{"formula": "CdSiP2 chalcopyrite", "xc": "HSEsol", "magnetic moment per atom [Bohr magnetons per atom]": 0.00}
{"formula": "Mg(HSO4)2·H2O", "sg": "P2/c", "xc": "r2SCAN+D3", "magnetic moment per atom [Bohr magnetons per atom]": 0.00}
{"formula": "CsSbCl6", "sg": "#216", "xc": "HSEsol", "magnetic moment per atom [Bohr magnetons per atom]": 0.00}
{"formula": "KBa3MgSb3", "sg": "Pm", "xc": "DFT-HSE06", "magnetic moment per atom [Bohr magnetons per atom]": 0.00}
{"formula": "zircon-type YCrO4", "xc": "r2SCAN+U", "magnetic moment per atom [Bohr magnetons per atom]": 0.17}
{"formula": "FeCoP", "sg": "#129", "xc": "DFT-r2SCAN", "magnetic moment per atom [Bohr magnetons per atom]": 0.00}
{"formula": "BiF3", "sg": "#40", "xc": "DFT-r2SCAN", "magnetic moment per atom [Bohr magnetons per atom]": 0.00}
{"formula": "Cs2Rb5In2Br9", "sg": "#38", "xc": "r2SCAN+rVV10", "magnetic moment per atom [Bohr magnetons per atom]": 0.00}
{"formula": "La2Os2S", "sg": "#194", "xc": "r2SCAN+rVV10", "magnetic moment per atom [Bohr magnetons per atom]": 0.00}
{"formula": "Ce4U3O12", "sg": "#164", "xc": "r2SCAN+U", "remark": "the magnetic order is undecided", "magnetic moment per atom [Bohr magnetons per atom]": 0.53}
{"formula": "BaFe2O3Se", "sg": "P-31m", "xc": "DFT-PBE", "magnetic moment per atom [Bohr magnetons per atom]": 0.00}
{"formula": "SrHg2F6", "sg": "#189", "xc": "r2SCAN+rVV10", "magnetic moment per atom [Bohr magnetons per atom]": 0.00}
{"formula": "Ti2ZnGa", "sg": "#123", "xc": "DFT-r2SCAN", "magnetic moment per atom [Bohr magnetons per atom]": 0.00}
{"formula": "Sc5Ga3", "sg": "R-3m", "xc": "DFT-r2SCAN", "magnetic moment per atom [Bohr magnetons per atom]": 0.23}
{"formula": "CsRbTe", "sg": "P4/nmm", "xc": "DFT-PBE", "magnetic moment per atom [Bohr magnetons per atom]": 0.00}
{"formula": "CoRuP", "sg": "Pnma", "xc": "DFT-r2SCAN", "magnetic moment per atom [Bohr magnetons per atom]": 0.55}
{"formula": "CsUTaS6", "sg": "#67", "xc": "DFT-r2SCAN", "magnetic moment per atom [Bohr magnetons per atom]": 0.00}
{"formula": "Mg2Cu2ZnSi", "sg": "#40", "xc": "DFT-r2SCAN", "magnetic moment per atom [Bohr magnetons per atom]": 0.00}
{"formula": "W8B6C5", "sg": "#166", "xc": "DFT-r2SCAN", "magnetic moment per atom [Bohr magnetons per atom]": 0.00}
{"formula": "Hf2FeP2", "sg": "#194", "xc": "DFT-r2SCAN", "magnetic moment per atom [Bohr magnetons per atom]": 0.00}
{"formula": "Y2Hf4O11", "sg": "Cm", "xc": "DFT-PBE", "magnetic moment per atom [Bohr magnetons per atom]": 0.00}
{"formula": "YCu2C2", "sg": "#139", "xc": "DFT-r2SCAN", "magnetic moment per atom [Bohr magnetons per atom]": 0.00}
{"formula": "K2TlVO4", "sg": "#121", "xc": "r2SCAN+rVV10", "magnetic moment per atom [Bohr magnetons per atom]": 0.00}
{"formula": "CsGaCl4", "sg": "#88", "xc": "optB86b-vdW", "magnetic moment per atom [Bohr magnetons per atom]": 0.00}
{"formula": "VNi6Si", "sg": "#123", "xc": "DFT-r2SCAN", "magnetic moment per atom [Bohr magnetons per atom]": 0.05}
{"formula": "YThPSe3", "sg": "#11", "xc": "r2SCAN+rVV10", "magnetic moment per atom [Bohr magnetons per atom]": 0.00}
{"formula": "Cu3MgBr5", "sg": "#8", "xc": "r2SCAN+rVV10", "magnetic moment per atom [Bohr magnetons per atom]": 0.00}
{"formula": "CoMnRhS4", "sg": "Imma", "xc": "DFT-r2SCAN", "magnetic moment per atom [Bohr magnetons per atom]": 0.00}
{"formula": "Ba3CoO4", "sg": "#15", "xc": "r2SCAN+U", "magnetic moment per atom [Bohr magnetons per atom]": 0.38}
{"formula": "LiPb2O2Br", "sg": "#8", "xc": "r2SCAN+rVV10", "magnetic moment per atom [Bohr magnetons per atom]": 0.00}
{"formula": "Cs2SrSnI6", "sg": "#225", "xc": "r2SCAN+rVV10", "magnetic moment per atom [Bohr magnetons per atom]": 0.00}
{"formula": "tetragonal SrTiO3", "sg": "#140", "xc": "DFT-PBE", "magnetic moment per atom [Bohr magnetons per atom]": 0.00}